Calculated properties

crystal & space group & system & method & remark & result \\
\hline
magnesium orthosilicate(010) surface & Fddd, no. 70 & 9.3 Å thick layer & r²SCAN+D3(BJ) & - & IP 7.68 eV \\
ThNAt & P4/nmm, no. 129 & neutral $\mathrm{V_{Th}}$, vs. pure elements, 24 atoms/cell & rVV10 & - & E$_f$ 11.84 eV \\
SrCu$_3$(11$\bar{2}$0) surface & R$\bar{3}$m, no. 166 & 6.2 Å thick layer & vdW-DF-cx & - & E$_{surf}$ 1.33 J/m² \\
Hf$_3$Ti$_2$S$_{10}$ & C2/m, no. 12 & ultrathin sheet, 2-layer & HISS & - & electron affinity (EA) 5.41 eV \\
PtAg$_3$ & Pm$\bar{3}$m, no. 221 & $\mathrm{Zn_{Pt}}$, sublattice concentration 1/8 & PBEsol & - & substitution energy E$_{sub}$ -0.49 eV \\
In$_2$Ga$_2$Al$_2$P$_3$N$_3$ & Pmm2, no. 25 & - & PET-OMat-S (machine-learned potential) & - & volume per atom 17.1 A^3/atom \\
AgAl2Cu2 & P4/m & - & PET-MAD-S 1.6 (machine-learned potential) & - & ΔE$_f$ -0.12 eV atom⁻¹ \\
Pb7SnS6Se2 & P-1 & - & HISS+SOC & - & theoretical widest gap in the density of states around E$_F$ 0.254 eV; theoretical energy gap between occupied and unoccupied states 0.254 eV \\
Nb$_7$Rh$_6$ & R$\bar{3}$m, no. 166 & - & r2SCAN & - & cell length a 5.233 Å; c-axis length 26.52 Å; ρ 10.04 g/cm³; average nearest-neighbor distance 2.627 Å; shortest interatomic distance 2.553 Å \\
Au5In & P2/m & neutral In-on-Au antisite (site 2 of 3), 36-atom cell & BEEF-vdW & - & average DOS within approximately ±0.4 eV of the Fermi level 0.290 states/eV per atom \\
Ta$_4$Pt & I4/m, no. 87 & - & r²SCAN+rVV10 & - & average DOS within approximately ±0.4 eV of the Fermi level 0.700 states/eV per atom \\
TaNb5C3Se6 & Cm & - & r²SCAN-L & doubtful: it includes the strain energy of another functional's geometry & ΔE$_f$ -0.88 eV atom⁻¹ \\
LaCuO3 & R-3c & Cl substituting for Cu, 1 in 8 & MACE-MPA-0 (machine-learned potential) & - & substitution energy E$_{sub}$ 4.03 eV \\
CrGaF4 & C2/c & Sn substituting for Ga, 1 in 6 & r²SCAN+rVV10 & - & total magnetic moment per cell 19 μ_B; highest spin magnetic moment among all atomic sites 2.717 μ_B \\
La2ZnPtO6 & C2/m & Ga substituting for Zn, 1 in 4 & WC & doubtful: it includes the strain energy of another functional's geometry & substitution energy E$_{sub}$ 0.31 eV \\
MgRhPdZn & F$\bar{4}$3m, no. 216 & - & PET-OMAD-S (machine-learned potential) & without LO-TO splitting & ω$_{max}$(Γ) 304 cm-1 \\